## rhombohedral C2N3Ti5 in R-3m, ε_biax = +1% in the (0001) plane
PBEsol results
perpendicular strain ε_⊥ along the (0001) normal: -0.549 %

## 1T-hafnium(IV) sulfide, ε_biax = -2.4% in the (0001) plane
PBE+D3(BJ) results
perpendicular strain ε_⊥ along the (0001) normal: 0.831 %

## IrCu6Al in R-3m, -2% biaxial strain in the (0001) plane
r²SCAN results
perpendicular strain ε_⊥ along the (0001) normal: 1.651 %

## rhombohedral ordered CoSi0.25Ge0.75 in R3, ε_biax = +1% in the (0001) plane
PBEsol results
perpendicular strain ε_⊥ along the (0001) normal: -0.692 %

## trigonal ordered Cd0.5Zn0.5O in P3m1, ε_biax = +0.5% in the (0001) plane
PBE results
perpendicular strain ε_⊥ along the (0001) normal: -0.461 %

## hexagonal S8VW3 in P-6m2, ε_biax = -0.75% in the (0001) plane
PBE+D3(BJ) results
perpendicular strain ε_⊥ along the (0001) normal: 0.248 %

## hexagonal diamond elemental silicon in P6_3/mmc, ε_biax = +4.5% in the (0001) plane
PBEsol results
perpendicular strain ε_⊥ along the (0001) normal: -1.353 %

## rhombohedral ordered Sn0.125Si0.875C in R3m, ε_biax = +1% in the (0001) plane
PBE results
perpendicular strain ε_⊥ along the (0001) normal: -0.211 %